Simulation summary

With HSE06, we obtain for S-substitutional Y in freestanding ML 2H-MoS2 (remark: not checked against measurements) a formation energy when neutral (from hcp Y and α-S) of 1.17 eV.
With HSE06, we obtain for S-site C in free-standing 1T-PtS2 single layer (remark: a hybrid suits the metal reservoir poorly; not checked against measurements) a formation energy when neutral (from graphite and α-S) of 3.95 eV.
Calculations on a vacancy on an inner site of N in free-standing monolayer MoSi2N4 with r2SCAN+rVV10 (remark: not checked against measurements) yield a defect formation energy in the neutral charge state, with the chemical potential set by N2 gas of 4.46 eV.
With rev-vdW-DF2, we obtain for Cr_W with adjacent adsorbed H in monolayer 2H-WS2 without substrate (remark: not checked against measurements) a formation energy when neutral (from bcc Cr, H2 gas and bcc W) of 1.72 eV.
With r2SCAN+rVV10, we obtain for O_Te in free-standing monolayer GaTe (remark: not checked against measurements) a neutral defect formation energy referenced to O2 gas and solid Te of -1.49 eV.
Calculations on O on S's site in free-standing monolayer GaS with rev-vdW-DF2 (remark: a lower bound, as the guest's own compounds aren't counted; not checked against measurements) yield a ΔE_f, neutral charge state, Ga-rich, O supplied by O2 gas of -2.69 eV and a ΔE_f, neutral charge state, S-rich, O supplied by O2 gas of -1.41 eV.
Calculations on V_N–Sb_B pair in isolated 1L h-BN with HSE06 (remark: depends on the cell's size; not checked against measurements) yield a formation energy when neutral (from solid Sb, α-B and N2 gas) of 9.12 eV.
With HSE06, we obtain for C_O in free-standing monolayer BiOCl (remark: not checked against measurements) a formation energy when neutral (from graphite and O2 gas) of 7.26 eV.
Calculations on molybdenum atom replacing tungsten next to a missing selenium atom in a free-standing 2H-WSe2 monolayer with r2SCAN+rVV10 (remark: not checked against measurements) yield a formation energy when neutral (from bcc Mo, bcc W and solid Se) of 2.49 eV.
Calculations on Cl_Se point defect in unsupported puckered 2D SnSe with rev-vdW-DF2 (remark: depends on the cell's size; a lower bound, as the guest's own compounds aren't counted; not checked against measurements) yield a ΔE_f, neutral charge state, Sn-rich, Cl supplied by Cl2 gas of -0.81 eV and a ΔE_f, neutral charge state, Se-rich, Cl supplied by Cl2 gas of -0.13 eV.
Calculations on S on Se's site in free-standing monolayer 2H-MoSe2 with r2SCAN+rVV10 (remark: not checked against measurements) yield a formation energy when neutral (from α-S and solid Se) of -0.36 eV.
Calculations on Sn_Si in free-standing monolayer WSi2N4 with r2SCAN+rVV10 (remark: not checked against measurements) yield a formation energy when neutral (from α-Sn and diamond-structure Si) of 4.11 eV.
Calculations on Se-site H in free-standing 1T-PtSe2 single layer with rev-vdW-DF2 (remark: depends on the cell's size; not checked against measurements) yield a neutral defect formation energy referenced to H2 gas and solid Se of 1.81 eV.
Calculations on O2 on Se's site in free-standing monolayer 1T-HfSe2 with r2SCAN+rVV10 (remark: depends on the cell's size; the same atoms are lower as another defect; a lower bound, as the guest's own compounds aren't counted; not checked against measurements) yield a ΔE_f, neutral charge state, Hf-rich, O supplied by O2 gas of -6.74 eV and a ΔE_f, neutral charge state, Se-rich, O supplied by O2 gas of -4.53 eV.
With rev-vdW-DF2, we obtain for the Ti adatom on freestanding monolayer β-antimonene (remark: not checked against measurements) a formation energy of the neutral defect relative to hcp Ti of 1.56 eV.
Calculations on Te-substitutional I in freestanding ML 2H-MoTe2 with HSE06 (remark: not checked against measurements) yield an E_f^0 referenced to solid iodine and solid tellurium of 1.15 eV.
With rev-vdW-DF2, we obtain for single Zr adatom on a freestanding 1T-ZrSe2 monolayer (remark: depends on the cell's size; not checked against measurements) a formation energy of the neutral defect relative to hcp Zr of 0.47 eV, a defect formation energy in the neutral charge state, Zr-rich limit of 0.47 eV and a defect formation energy in the neutral charge state, Se-rich limit of 4.37 eV.
Calculations on Zr-site S in free-standing 1T-ZrS2 single layer with rev-vdW-DF2 (remark: not checked against measurements) yield a formation energy when neutral (from α-S and hcp Zr) of 6.19 eV, a defect formation energy in the neutral charge state, Zr-rich limit of 8.54 eV and a defect formation energy in the neutral charge state, S-rich limit of 1.49 eV.
With rev-vdW-DF2, we obtain for one N adatom on the S-terminated face of free-standing Janus MoSSe monolayer (2H phase) (remark: the same atoms are lower as another defect; not checked against measurements) a defect formation energy in the neutral charge state, with the chemical potential set by N2 gas of 3.47 eV.
With rev-vdW-DF2, we obtain for Se_Ge point defect in unsupported puckered 2D GeSe (remark: the same atoms are lower as another defect; not checked against measurements) a formation energy when neutral (from solid Se and diamond-structure Ge) of 1.33 eV, a defect formation energy in the neutral charge state, Ge-rich limit of 1.63 eV and a defect formation energy in the neutral charge state, Se-rich limit of 1.04 eV.
With rev-vdW-DF2, we obtain for titanium adatom on free-standing single-layer phosphorene (remark: the same atoms are lower as another defect; not checked against measurements) a formation energy of the neutral defect relative to hcp Ti of 1.67 eV.
Calculations on NH at the S site of a free-standing CdI2-type (1T) SnS2 monolayer with HSE06 (remark: not checked against measurements) yield a formation energy when neutral (from N2 gas, H2 gas and α-S) of 0.45 eV.
Calculations on Cl_Se in free-standing monolayer GaSe with r2SCAN+rVV10 (remark: not checked against measurements) yield a neutral defect formation energy referenced to Cl2 gas and solid Se of 0.84 eV.
Calculations on the H adatom on free-standing monolayer GeS (puckered) with r2SCAN+rVV10 (remark: not checked against measurements) yield a defect formation energy in the neutral charge state, with the chemical potential set by H2 gas of 1.14 eV.
With r2SCAN+rVV10, we obtain for B_In in free-standing monolayer InSe (remark: a lower bound, as the guest's own compounds aren't counted; not checked against measurements) a formation energy of the neutral defect (In-rich, B from α-B) of 1.96 eV and a formation energy of the neutral defect (Se-rich, B from α-B) of 0.76 eV.
With HSE06, we obtain for single F adatom on a freestanding 1T-SnSe2 monolayer (remark: the same atoms are lower as another defect; not checked against measurements) a defect formation energy in the neutral charge state, with the chemical potential set by F2 gas of -0.98 eV.
Calculations on Hf-site Mo in free-standing 1T-HfS2 single layer with HSE06 (remark: a lower bound, as the guest's own compounds aren't counted; not checked against measurements) yield a formation energy at q = 0 under hafnium-rich conditions with body-centered cubic molybdenum as the Mo source of 4.01 eV and a formation energy at q = 0 under sulfur-rich conditions with body-centered cubic molybdenum as the Mo source of -1.31 eV.